DFT (PBEsol) predicts that GaBN2 (P3m1) has an orientationally averaged effective hole mass (harmonic average) of 0.710 m₀, a shear modulus (VRH average) of 138.4 GPa, a Young's modulus (Voigt–Reuss–Hill average) of 349.6 GPa, a second-order elastic constant C11 of 400.4 GPa and a second-order elastic constant C12 of 163.2 GPa.

HSE06+D3(BJ) predicts that C₁₃H₁₀N₄S₅ (#5) (remark: doubtful) has an orientationally averaged effective hole mass (harmonic average) of 3.563 m₀.

DFT (r2SCAN) predicts that Li₂Si₃O₇ (#57) (uniaxial strain ∥ [100]: -1.6%) (remark: doubtful) has an orientationally averaged effective hole mass (harmonic average) of 5.058 m₀.

DFT-LDA predicts that Li₆MoO₆ (#148) has an orientationally averaged effective hole mass (harmonic average) of 2.213 m₀.

r2SCAN+rVV10 gives PbGe₂Br₆ (#12) (remark: doubtful) an orientationally averaged effective hole mass (harmonic average) of 1.073 m₀.

DFT (r2SCAN) predicts that ordered Ag₂Si₀.₅Ge₀.₅S₃ (#1) (uniaxial strain ∥ [100]: +2%) (remark: doubtful) has an orientationally averaged effective hole mass (harmonic average) of 0.716 m₀.

GFN1-xTB (tight binding) gives B₆P₅As (#8) an orientationally averaged effective hole mass (harmonic average) of 0.229 m₀.

r2SCAN+rVV10 predicts that ordered W₀.₅Mo₀.₅Se₀.₅Te₁.₅ (#187) has an orientationally averaged effective hole mass (harmonic average) of 0.678 m₀.

r2SCAN+D4 gives tetragonal CHN (at 2 GPa) (remark: doubtful) an orientationally averaged effective hole mass (harmonic average) of 2.138 m₀.

DFT-LDA gives C₃H₈ClNO₄ (#14) (at 1 GPa) (remark: doubtful) an orientationally averaged effective hole mass (harmonic average) of 6.409 m₀.

GLLB-SC predicts that C₄H₅IN₂O (#2) has an orientationally averaged effective hole mass (harmonic average) of 3.581 m₀.

DFT (PBEsol) gives MgBe3Se4 (P-43m) an orientationally averaged effective hole mass (harmonic average) of 0.428 m₀, a shear modulus (VRH average) of 34.29 GPa, a Young's modulus (Voigt–Reuss–Hill average) of 88.34 GPa, a second-order elastic constant C11 of 103.0 GPa and a second-order elastic constant C12 of 52.68 GPa.

vdW-DF-C09 gives Sr₂SiO₄ (#139) an orientationally averaged effective hole mass (harmonic average) of 1.134 m₀, a shear modulus (VRH average) of 87.19 GPa, a Young's modulus (Voigt–Reuss–Hill average) of 216.8 GPa, a second-order elastic constant C11 of 235.5 GPa and a second-order elastic constant C12 of 91.48 GPa.

revTPSS gives Na₃TeF (#221) ((001) plane strained biaxially by +1%) an orientationally averaged effective hole mass (harmonic average) of 0.795 m₀, an energy difference ΔE with respect to the unstrained lattice of -0.014 meV per atom and an average of the two in-plane principal stresses (tension taken as positive) of 0.665 GPa.

DFT (PBEsol) predicts that YAgSe₂ (#12) (keeping the YAgS₂ lattice) has an orientationally averaged effective hole mass (harmonic average) of 0.325 m₀.

DFT (r2SCAN) predicts that BaZn₂O₃ (#71) has an orientationally averaged effective hole mass (harmonic average) of 0.939 m₀, a shear modulus (VRH average) of 55.72 GPa, a Young's modulus (Voigt–Reuss–Hill average) of 146.0 GPa, an isotropic Poisson ratio (VRH) of 0.310 and a polycrystalline P-wave velocity of 5.542 km s⁻¹.

DFT (r2SCAN) predicts that 15R-ZnS ((0001) plane strained biaxially by +4.5%) has an orientationally averaged effective hole mass (harmonic average) of 0.449 m₀, an energy difference ΔE with respect to the unstrained lattice of 36.49 meV per atom and an average of the two in-plane principal stresses (tension taken as positive) of 6.284 GPa. Experiment gives unstrained ZnS (phase not stated) a hole mass of 0.58 m_e (300 K, zincblende and wurtzite not distinguished).

rVV10 predicts that C8H8Br4 (P21/c) (+1.5% biaxial strain in the (001) plane) has an orientationally averaged effective hole mass (harmonic average) of 1.524 m₀, an energy difference ΔE with respect to the unstrained lattice of 0.474 meV per atom and an average of the two in-plane principal stresses (tension taken as positive) of 0.368 GPa.

DFT (PBEsol) predicts that ZrOs₂Sn (#225) has an orientationally averaged effective hole mass (harmonic average) of 0.128 m₀, a shear modulus (VRH average) of 116.5 GPa, a Young's modulus (Voigt–Reuss–Hill average) of 300.3 GPa, a second-order elastic constant C11 of 378.9 GPa and a second-order elastic constant C12 of 165.5 GPa.

DFT (r2SCAN) predicts that Mg₂Cd₅STe₆ (#8) (uniaxial strain ∥ [010]: -1%) has an orientationally averaged effective hole mass (harmonic average) of 0.444 m₀, an energy difference ΔE with respect to the unstrained lattice of 0.483 meV per atom and an axial stress under uniaxial loading (tensile positive) of -0.412 GPa.

DFT-LDA gives NaLaTi₂O₆ (#123) (remark: doubtful) an orientationally averaged effective hole mass (harmonic average) of 1.183 m₀.

DFT (r2SCAN) gives Al₂Ti₂O₇ (#12) an orientationally averaged effective hole mass (harmonic average) of 1.470 m₀.

DFT (PBEsol) gives Cs₂PdO₂ (#71) an orientationally averaged effective hole mass (harmonic average) of 1.317 m₀, a shear modulus (VRH average) of 24.87 GPa, a Young's modulus (Voigt–Reuss–Hill average) of 65.30 GPa, an isotropic Poisson ratio (VRH) of 0.313 and a polycrystalline P-wave velocity of 3.653 km s⁻¹.

rev-vdW-DF2 predicts that GaAl₆BN₈ (#156) has an orientationally averaged effective hole mass (harmonic average) of 0.752 m₀.

r2SCAN+D4 gives ordered In₀.₄Ga₀.₆P (#44) an orientationally averaged effective hole mass (harmonic average) of 0.249 m₀.

AM05 gives ordered Mg₀.₅Cd₀.₅Se₀.₅Te₀.₅ (#160) an orientationally averaged effective hole mass (harmonic average) of 0.263 m₀.

AM05 gives CdAl₂O₄ (#11) (remark: doubtful) an orientationally averaged effective hole mass (harmonic average) of 0.921 m₀.

rev-vdW-DF2 gives TlInCl6 (C2) (-3.6% biaxial strain in the (001) plane, other dimensions held) (remark: doubtful) an orientationally averaged effective hole mass (harmonic average) of 2.151 m₀.

DFT (PBEsol) predicts that SrCu₂O₂ (#141) (ε_biax = +2% in the (001) plane, all other strains zero) has an orientationally averaged effective hole mass (harmonic average) of 0.750 m₀, an energy difference ΔE with respect to the unstrained lattice of 4.576 meV per atom and an average of the two in-plane principal stresses (tension taken as positive) of 2.725 GPa.

rVV10 predicts that CH₄N₂Te (#62) has an orientationally averaged effective hole mass (harmonic average) of 1.642 m₀.

DFT-LDA predicts that C26H8I2F14N2O4 (P-1) (remark: doubtful) has an orientationally averaged effective hole mass (harmonic average) of 3.447 m₀.

optPBE-vdW gives BiAs₃Te₆ (#11) an orientationally averaged effective hole mass (harmonic average) of 0.426 m₀.